Calculated properties

monoclinic HfO2 (P21/c), tin–aluminum complex (Sn_Hf–Al_Hf), 0 charge state, S = 1/2, symmetry close to C1 by DD-PBE0 on HSE06 geometries (remark: a lower, rearranged state exists) => net spin magnetization summed over all Al sites -0.01 electrons, net spin magnetization summed over all Hf sites -0.01 electrons, net spin magnetization summed over all O sites 1.03 electrons, net spin magnetization summed over all Sn sites -0.01 electrons
the aqueous cleavage of the In-O bond of InF2(H2O)-OIn(OH)2(H2O) (a cluster model of In2O3) by water, 3 further explicit waters, in pure water, hydrolysis by LC-ωPBE-D3(BJ)/SMD//B3LYP-D4 (remark: this method missed its lab check; the change with temperature is unreliable; the metal has fewer neighbors than in many solids, so may react far more easily than its film; the metal may hold too few waters; ωB97M-V's barriers on metals are below measured ones; forms with a further bridge, which can be much lower, were left out) => log10(k_Eyring/s⁻¹) per bond at 80 °C in pure water 6.5, log10(k_Eyring/s⁻¹) per bond at 160 °C in pure water 7.5